Computed values

Within optB88-vdW//r2SCAN+rVV10, the reaction Hf(OtBu)4 → Hf(OtBu)3* + OtBu* (Hf(OtBu)4 = tetrakis(tert-butoxo)hafnium) at a full inhibitor layer of ethanol (bound by EtOH → C2H5O* + ½ H2; 5.7 per nm²), less one molecule per cell, on bare Ru(0001) (1.57 nm² cell) (remark: not checked against measurements; from a constrained structure, not a true saddle; the inhibitors move aside, over an unknown barrier) is found to have a transition-state energy (relative to the separated reactants) of 2.35 eV, an activation barrier (from the adsorbed state) of 3.53 eV and a shift of the transition-state energy by the inhibitor (inhibited less uninhibited surface, each at its best site) of 4.28 eV.

The reaction O-H* + MoCl5 → O-MoCl4* + HCl on 4H-SiC(0001), with one OH on each top Si atom (0.98 nm² cell) was studied in HSE06-D3(BJ)//r2SCAN+rVV10 with a CCSD(T) cluster correction (remark: r2SCAN+rVV10 missed its lab check on barriers; a higher saddle may lie on the way; on the hexagonally stacked one of this polytype's two terraces), where its transition-state energy (relative to the separated reactants) equals 0.17 eV.

Within rev-vdW-DF2//r2SCAN+rVV10, the reaction [C4H9O3P]H* + Hf(NMe2)4 → [C4H9O3P]Hf(NMe2)3* + HNMe2 (Hf(NMe2)4 = tetrakis(dimethylamido)hafnium) at a full inhibitor layer of butylphosphonic acid (bound by BuPO3H2 + OH* → PC4H10O3* + H2O; 3.3 per nm²), less one molecule per cell, on amorphous HfO2 film surface with an areal OH density of 6.7/nm² (slab cell with a surface area of 1.19 nm²) (remark: not checked against measurements; from a constrained structure, not a true saddle; one patch of a glass that a learned potential made; the top may be a constrained point on the way into the layer; the true top may be higher) is found to have a transition-state energy (relative to the separated reactants) of -0.29 eV and an activation barrier (from the adsorbed state) of 0.57 eV.

The reaction O-H* + MoCl5 → O-MoCl4* + HCl at a full inhibitor layer of pivalic acid (bound by tBuCOOH + OH* → C5H9O2* + H2O; 2.8 per nm²) on amorphous SiO2 with 4.1 OH per nm² (1.45 nm² cell) was studied in HSE06-D3(BJ)//r2SCAN+rVV10 (remark: not checked against measurements; one patch of a glass that a learned potential made; the slab has a lower form), where its transition-state energy (relative to the separated reactants) equals 1.00 eV, its activation barrier (from the adsorbed state) equals 1.97 eV, its shift of the transition-state energy by the inhibitor (inhibited less uninhibited surface, each at its best site) equals 1.51 eV, its reaction energy (from the separated reactants to the adsorbed products) equals -0.70 eV and its reaction energy (from the separated reactants to the separated products) equals -0.42 eV.

The reaction HfCp(NMe2)3 → C11H22HfN3* + H* (by C-H scission; HfCp(NMe2)3 = (cyclopentadienyl)tris(dimethylamido)hafnium) at a full inhibitor layer of CF3COOH (bound by CF3COOH → C2O2F3* + ½ H2; 6.1 per nm²), less one molecule per cell, on Cu (111), bare (slab cell with a surface area of 1.48 nm²) was studied in r2SCAN+rVV10 (remark: not checked against measurements; an unconfirmed saddle; the inhibitors move aside, over an unknown barrier), where its transition-state energy (relative to the separated reactants) equals -0.06 eV and its shift of the transition-state energy by the inhibitor (inhibited less uninhibited surface, each at its best site) equals 0.58 eV.

Within optB88-vdW//r2SCAN+rVV10, the reaction Mo(CO)6 → Mo(CO)5* + CO at a full inhibitor layer of trichloro(propyl)silane (bound by Si(nPr)Cl3 + H* → SiC3H7Cl2* + HCl; 2.6 per nm²), less one molecule per cell, on amorphous Si3N4 with 4.3 NH2 and 4.3 NH per nm² (1.16 nm² cell) (remark: not checked against measurements; its edge-sharing tetrahedra may be unusually reactive; one patch of a glass that a learned potential made; the slab has a lower form) is found to have a transition-state energy (relative to the separated reactants) of 1.21 eV, an activation barrier (from the adsorbed state) of 1.88 eV, a shift of the transition-state energy by the inhibitor (inhibited less uninhibited surface, each at its best site) of 0.79 eV, a reaction energy (from the separated reactants to the adsorbed products) of 0.64 eV and a reaction energy (from the separated reactants to the separated products) of 0.83 eV.

The reaction O-[C4H12NSi]* + Hf(NMe2)4 → O-Hf(NMe2)3* + [C4H12NSi]NMe2 (Hf(NMe2)4 = tetrakis(dimethylamido)hafnium) at a full inhibitor layer of bis(dimethylamino)dimethylsilane (bound by SiMe2(NMe2)2 + H* → SiC4H12N* + C2H7N; 1.8 per nm²), less one molecule per cell, on amorphous Al2O3 film surface with an areal OH density of 7.2/nm² (slab cell with a surface area of 1.11 nm²) was studied in rev-vdW-DF2//r2SCAN+rVV10 (remark: not checked against measurements; from a constrained structure, not a true saddle; one patch of a glass that a learned potential made; the slab has a lower form), where its transition-state energy (relative to the separated reactants) equals 0.42 eV.

The reaction AlMe3 → AlMe2* + Me* (AlMe3 = trimethylaluminium) at a full inhibitor layer of bis(dimethylamino)dimethylsilane (bound by SiMe2(NMe2)2 → SiC4H12N* + C2H6N*; 1.3 per nm²), less one molecule per cell, on W (110), bare (slab cell with a surface area of 1.48 nm²) was studied in optB88-vdW//r2SCAN+rVV10 (remark: not checked against measurements; from a constrained structure, not a true saddle), where its transition-state energy (relative to the separated reactants) equals -1.59 eV and its activation barrier (from the adsorbed state) equals 0.29 eV.

The reaction Ru(EtCp)2 → C14H17Ru* + H* (by C-H scission; Ru(EtCp)2 = bis(ethylcyclopentadienyl)ruthenium) at a full inhibitor layer of (dimethylamino)trimethylsilane (bound by SiMe3(NMe2) → SiC5H14N* + ½ H2; 2.0 per nm²), less one molecule per cell, on bare Mo(110) (1.54 nm² cell) was studied in rev-vdW-DF2//r2SCAN+rVV10 (remark: not checked against measurements; an unconfirmed saddle), where its transition-state energy (relative to the separated reactants) equals -2.20 eV, its activation barrier (from the adsorbed state) equals 0.27 eV and its shift of the transition-state energy by the inhibitor (inhibited less uninhibited surface, each at its best site) equals 0.49 eV.

Within optB88-vdW//r2SCAN+rVV10, the reaction [C4H9S]* + RuCp2 → C5H5* + [C4H9S]Ru(C5H5) (RuCp2 = bis(cyclopentadienyl)ruthenium) at a full inhibitor layer of butanethiol (bound by BuSH → C4H9S* + ½ H2; 5.6 per nm²) on clean TiN(100) (slab cell with a surface area of 1.78 nm²) (remark: not checked against measurements; from a constrained structure, not a true saddle; the reference layer relaxed to a lower form) is found to have a transition-state energy (relative to the separated reactants) of 6.56 eV and an activation barrier (from the adsorbed state) of 7.14 eV.

Within optB88-vdW//r2SCAN+rVV10, the reaction MoCl5 → MoCl4* + Cl* at a full inhibitor layer of acetic acid (bound by AcOH + OH* → C2H3O2* + H2O; 3.9 per nm²), less one molecule per cell, on amorphous Ta2O5 film surface with an areal OH density of 4.7/nm² (slab cell with a surface area of 1.27 nm²) (remark: not checked against measurements; one patch of a glass that a learned potential made; the slab has a lower form) is found to have a transition-state energy (relative to the separated reactants) of -0.87 eV and an activation barrier (from the adsorbed state) of 0.85 eV.

The reaction Si-C + H2O → Si-OH + H-C of one molecule with one Si-C bond in amorphous silicon oxycarbide with 9% C and no H (modelled as Si42C10O64) (at one 1.89 Å bond picked as typical, with the attacked Si bonded to 2 O and 2 C, and the leaving C to 4 Si at angles of 84°, 103° and 112° to the bond) was studied in r2SCAN+rVV10 (remark: barely checked against measurements; the glass is a bond-switching model; probably about 0.2 eV too low, to judge by coupled cluster on molecules), where its transition-state energy (relative to the free gas and the empty glass) equals 2.41 eV and its activation barrier (from the molecule's lowest state beside the bond) equals 2.41 eV.

Within rev-vdW-DF2//r2SCAN+rVV10, the reaction O-[C6H11]* + Ru(EtCp)2 → O-Ru(EtCp)* + [C6H11]EtCp (Ru(EtCp)2 = bis(ethylcyclopentadienyl)ruthenium) at a full inhibitor layer of 3-hexyne (bound by hexyne + H* → C6H11*; 3.0 per nm²), less one molecule per cell, on hydroxylated (-111) surface of monoclinic ZrO2, with 4.5 bridging OH groups per nm² (slab cell with a surface area of 1.33 nm²) (remark: not checked against measurements; from a constrained structure, not a true saddle; the reference layer relaxed to a lower form) is found to have a transition-state energy (relative to the separated reactants) of 2.65 eV and an activation barrier (from the adsorbed state) of 3.28 eV.

Within r2SCAN+rVV10, the reaction Mg-O + H2O → Mg-OH + H-O of one molecule with one Mg-O bond in a-CaMgSi2O6 (at one 1.97 Å bond picked as typical, with the attacked Mg bonded to 6 O, and the leaving O to 1 Si, 1 Mg and 1 Ca at angles of 101° and 129° to the bond) (remark: barely checked against measurements; a learned potential made the glass; other bonds change too; probably about 0.2 eV too low, to judge by coupled cluster on molecules; the search is unsure in glasses with a metal; the attacked bond doesn't fully break) is found to have a transition-state energy (relative to the free gas and the empty glass) of 0.26 eV.

Within rev-vdW-DF2//r2SCAN+rVV10, the reaction O-H* + Ru(tmm)(CO)3 → O-Ru(CO)3(tmm·H)* (Ru(tmm)(CO)3 = tricarbonyl(trimethylenemethane)ruthenium) at a full inhibitor layer of butylphosphonic acid (bound by BuPO3H2 + OH* → PC4H10O3* + H2O; 3.4 per nm²), less one molecule per cell, on amorphous TiO2 film surface with an areal OH density of 4.1/nm² (slab cell with a surface area of 1.46 nm²) (remark: not checked against measurements; a higher saddle may lie on the way; a lower path may exist; from a constrained structure, not a true saddle; one patch of a glass that a learned potential made; the reference layer relaxed to a lower form) is found to have a transition-state energy (relative to the separated reactants) of 2.29 eV, an activation barrier (from the adsorbed state) of 2.77 eV and a shift of the transition-state energy by the inhibitor (inhibited less uninhibited surface, each at its best site) of 1.94 eV.

The reaction [C4H9S]* + Ru(EtCp)2 → EtCp* + [C4H9S]Ru(EtCp) (Ru(EtCp)2 = bis(ethylcyclopentadienyl)ruthenium) at a full inhibitor layer of butanethiol (bound by BuSH → C4H9S* + ½ H2; 6.1 per nm²) on Co (0001), bare (slab cell with a surface area of 1.47 nm²) was studied in rev-vdW-DF2//r2SCAN+rVV10 (remark: not checked against measurements; a structure isn't fully relaxed; a surface atom is drawn up, over an unknown barrier; an inhibitor lifts off the surface, over an unknown barrier; from a constrained structure, not a true saddle), where its transition-state energy (relative to the separated reactants) equals 6.64 eV and its activation barrier (from the adsorbed state) equals 7.09 eV.

Within r2SCAN on r2SCAN+rVV10 geometries, the reaction Si-C + H2O → Si-OH + H-C of one molecule with one Si-C bond in non-crystalline SiCN hydrogenated to 21 at.% H (cell formula Si46N32C26H28) (search over bonds of this kind, lowest result) (remark: barely checked against measurements; the glass is a bond-switching model; this glass's gap and easiest reactions may be those of defects; probably about 0.2 eV too low, to judge by coupled cluster on molecules) is found to have a transition-state energy (relative to the free gas and the empty glass) of 0.35 eV.